Calculated properties

We ran EAM (force field) on TaMo4 (space group I4/m) (+3.6% biaxial strain in the (001) plane) and found that its volume is 16.7 Å³ per atom.
When NbMoCo6 (space group P4/mmm) is calculated with SOGGA, the density of states within about 0.2 eV of the Fermi level is 1.025 states/eV per atom, the spin polarisation near the Fermi level is -15.17 % and the largest spin moment on one atom is 0.916 μB.
When ZnSiN2 (zinc silicon nitride) (space group R-3m, no. 166) (ε_[0001] = +0.5%, uniaxial) is calculated with PBEsol on HSE06 bands + SOC, the electron mobility at 300 K (mean over directions) is 125.7 cm²/(V s), the electron mobility at 300 K (along the stress) is 135.6 cm²/(V s) and the electron mobility at 300 K (across the stress, on average) is 120.7 cm²/(V s).
We ran PET-OMAD-S (machine-learned potential) on ZnCd4Se5 (space group I-4, no. 82) and found that its lowest optical phonon at the zone centre (negative if imaginary) is 48.58 cm⁻¹.